Task: estimate the r2SCAN result for the 119Sn Mössbauer spectrum of HfSnF6 (Fm-3m).
Answer: isomer shift against CaSnO3 or SnO2 (Sn) 4.72 mm/s and quadrupole splitting (Sn) 0.00 mm/s

Q: What does r2SCAN+rVV10 give for La₆Ir₂Se₃S (No. 12)?
A: The interband ε2 (3 eV) is 11 and the interband ε2 (5 eV) is 8.5.

Task: estimate the r2SCAN+U result for MnPo₂O₆ (No. 14).
Answer: other spins edge below the valence band top 0.24 eV and other spins edge above the conduction band bottom 0.24 eV

Task: estimate the r2SCAN result for the Hf-Au-Zn compound HfAu₆Zn₅ (No. 10).
Answer: colour CIELAB (L*) 86, colour CIELAB (a*) 0.00, colour CIELAB (b*) -1 and colour CIELAB (C*) 1